Calculated properties

[DFT-r2SCAN] low-density non-crystalline InGaZnO4 (mass density 5.24 g/cm³), In atom (bonded to 6 O; 3.37 Å from the defect) at interstitial H (charge -1; as a hydroxyl; nearest metals Zn at 2.5 Å, In at 2.7 Å, In at 2.9 Å, Zn at 3.0 Å and In at 3.4 Å) (remark: such values missed their lab check, which had only other elements; a learned potential made the glass; the structure isn't a minimum in HSE06; it may ionize in a larger cell; metals trap two of the electrons, and in HSE06 such forms are almost never as stable as charge +1): C_Q (e²qQ/h) of ¹¹⁵In = 236 MHz, asymmetry ηQ of the quadrupole coupling tensor = 0.44